Calculations on arsenic on the bismuth site (AsBi) in Pt₂Bi₂O₇ (space group Fd3̄m) (1 in 8) with DFT (PBEsol) yield a ΔE_sub of 0.69 eV.